Simulation summary

## Ba2LuIrO6 in Fm-3m, (111) facet, outermost layer Lu, subsurface BaO3
r2SCAN results
vacuum work function: 2.47 eV

## TaxNb1−xON (x = 0.25) in P2_1/c, statistically disordered mixed crystal
r2SCAN results
mean atomic volume: 10.7 A^3/atom

## Mg6CdZnO8 in P4/mmm, N on O's site, site 2f at 0 0.5 0
DD-RSH-CAM results
remark: further charges may be stable
acceptor level (0/-) above Ev: 1.91 eV
acceptor level (0/-) below Ec: 2.68 eV

## CaAu5 in F-43m, (111) facet, outermost layer Au, subsurface Au and Ca and, on the other side, outermost layer 3 Au, subsurface Ca
r2SCAN results
mean surface energy γ: 0.85 J/m2
mean surface stress (fxx + fyy)/2 (tension positive): 1.6 N/m

## TiSiO4 in F-43m, Al_Si
HSE06 results
remark: further charges may be stable
acceptor level (0/-) above Ev: 0.96 eV
acceptor level (0/-) below Ec: 4.89 eV

## CdSbS2Cl in Pnma, Te_Sb, in the growth that favours it most
r²SCAN with HSE06 band edges results
formation energy with the Fermi level at midgap: 0.51 eV

## BaZn3(BO3)2F2 in P-3, (01-12) facet, outermost layer ZnO2F, subsurface O, from the bulk band edges
r2SCAN results
ionisation energy: 7.01 eV

## merwinite (Ca3MgSi2O8), (101) facet, outermost layer Ca, subsurface Ca2O2
r2SCAN results
γ_surf: 1.22 J/m2

## LaPdTl in P-62m, (10-10) surface, ending in Tl over Pd
r2SCAN results
vacuum work function: 3.94 eV

## K5Na3Mo4O16 in P1, O_i
r²SCAN with HSE06 band edges results
zero-phonon line (ZPL) for hole capture at q = -1: 3.45 eV
relaxation energy for hole capture in charge state -1: 2.63 eV

## half-Heusler YNiBi in F-43m, (111) facet, outermost layer Y, subsurface Ni
r2SCAN results
vacuum work function: 3.11 eV

## Li8TaNb7O24 in R3, V_Ta, in the growth that favours it most
r²SCAN with HSE06 band edges results
remark: further charges may be stable
formation energy with the Fermi level at midgap: 5.77 eV

## TmNiB4 in Pbam, (211) surface, ending in TmNiB4 over TmNiB4
r2SCAN results
vacuum work function: 4.08 eV

## Cd2SnBr6 in C2/m
r²SCAN+rVV10 results
mean atomic volume: 30.6 A^3/atom

## SrMg2Pd in Cmcm, (001) surface, ending in Mg over SrPd
r2SCAN results
vacuum work function: 3.27 eV

## Sr2Ni(SeO3)3 in P-1, (001) facet, outermost layer O, subsurface Se, O, O and O, from the bulk band edges
HSE06 results
ionisation energy: 7.70 eV

## Sc2ZrMoO8 in Cmmm, (100) facet, outermost layer O, subsurface O
r2SCAN results
outward shift δz of outer O atoms with respect to mid-slab: 0.01 Å

## Ge2P2S6 in Pc, F on S's site, site 2a at 0.48 0.45 0.28, in the growth that favours it most
r²SCAN+rVV10 with HSE06 band edges results
remark: further charges may be stable
charge-state +1 formation energy (EF at the VB maximum): -0.13 eV
charge-state -1 formation energy (EF at the VB maximum): 2.46 eV

## β-Ga2O3, (O_i–S_O) defect complex
HSE06 results
remark: S_O–O_i(+4) can rearrange into a lower defect; S_O–O_i(+4) may not be converged; the host may rearrange around S_O–O_i(+4); S_O(+4) may not be converged; the host may rearrange around S_O(+4)
binding energy of the complex for S_O⁴⁺ + O_i⁰ -> (S_O–O_i)⁴⁺ (isolated defects minus complex): 1.08 eV

## AgSc(SO4)2 in C2/m, (10-1) surface, ending in 2 O over 2 O and S, from the bulk band edges
HSE06 results
ionisation energy: 7.81 eV

## ZnSiAsP in I2_12_12_1, Nd_Zn
r²SCAN with HSE06 band edges results
remark: 4f levels left out
donor level (+/0) above Ev: 1.61 eV
donor level (+/0) below Ec: 0.21 eV
acceptor level (0/-) above Ev: 1.67 eV
acceptor level (0/-) below Ec: 0.15 eV

## K2Mn3S4 in P2/c, (001) facet, outermost layer half a layer of KMn, subsurface S
r2SCAN results
γ_surf: 0.63 J/m2

## SrZnCr(PO4)2 in P-1, (01-1) surface, ending in 2 O over O and Cr
r²SCAN+U results
γ_surf: 0.50 J/m2

## Mg4TeSe2S in P-4m2, Tm on Mg's site, site 2g at 0 0.5 0.61
r²SCAN+rVV10 with HSE06 band edges results
remark: further charges may be stable
zero-phonon line (ZPL) for hole capture at q = 0: 2.28 eV
relaxation energy for hole capture in charge state 0: 0.89 eV
mean phonon energy Eph for capture of a hole by the 0 charge state: 28 meV
lower limit on the Huang–Rhys factor for hole capture by a center of charge 0: 31.5
classical barrier for nonradiative hole capture in charge state 0: 0.54 eV
emission peak energy for radiative hole capture in charge state 0: 1.39 eV

## LaPdAuGe2 in P4/nmm, (112) facet, outermost layer Pd, subsurface Ge
r2SCAN results
γ_surf: 1.00 J/m2

## Al2O3 in R-3c, P migration by the interstitial mechanism, corundum, charge -1
HSE06 results
barrier to long-range migration in three dimensions: 1.16 eV

## BaLa2PtO5 in P4/mbm, V_Ba
r²SCAN with HSE06 band edges results
remark: further charges may be stable
double acceptor level (-/2-) above Ev: 0.67 eV
double acceptor level (-/2-) below Ec: 3.00 eV

## Ba3Al5 in P6_3/mmc, (10-11) facet, outermost layer Ba, subsurface Al and, on the other side, outermost layer Ba, subsurface Ba and Al
r2SCAN results
mean surface energy γ: 0.68 J/m2
mean surface stress (fxx + fyy)/2 (tension positive): 0.6 N/m

## C6H12N2NiO6 in P2_1, (101) facet, outermost layer H (out of CH), subsurface OH3 (out of CONH3), H, half a layer of H, H, CN (out of CONH3), CN, CH, 2 H, C (out of CH) and Ni
r²SCAN+U+rVV10 results
outward shift δz of outer H atoms with respect to mid-slab: -1.45 Å

## Nb2Si in Pnma, (210) facet, outermost layer Si, subsurface Nb
r2SCAN results
azimuthally averaged tensile surface stress: 2.8 N/m

## wurtzite AlN, diffusion of the C_N-V_N complex, neutral charge state
CCSD(T) embedded in RPA+ results
remark: this method missed its lab check
Em in the (0 0 1) plane: 5.11 eV

## MgBeSe2 in I-42d, Se vacancy, in the growth that favours it most
r²SCAN with HSE06 band edges results
remark: further charges may be stable
formation energy with the Fermi level at midgap: 2.48 eV